Simulation summary

When wolframite-type MgMoO4 (space group P2/c) is calculated with LDA, the electronic permittivity is 4.93.